crystal, space group, functional, remark, net magnetic moment [μB/atom]
TiNbAl5Si, P4/mmm, r²SCAN, -, 0.00
cubic Sc6Nb21C26, Fm-3m, r²SCAN, -, 0.00
rhombohedral SbAsTe3, R3m, rev-vdW-DF2, -, 0.00
monoclinic Hg2SO3F4, P21, HSE06+D3, -, 0.00
hexagonal NaZr4Al3C5Bi2, P-6m2, r²SCAN, -, 0.00
tetragonal RhAuCd2, P4/mmm, r²SCAN, -, 0.00
cubic Rb2NaCeF6, Fm-3m, r²SCAN+U, the magnetic order is undecided, 0.10
monoclinic Ca3ZnFe12Ti16O48, Cm, r²SCAN+U, the magnetic order is undecided, 0.60
CdZnO2, Pmc21, HSE06, -, 0.00
tetragonal NaLiLa6Co4Zn2B4, P4mm, r²SCAN+rVV10, -, 0.06
IrSbS, Pca21, r²SCAN, -, 0.00
cubic Li2MgF4, Fd-3m, r²SCAN+rVV10, -, 0.00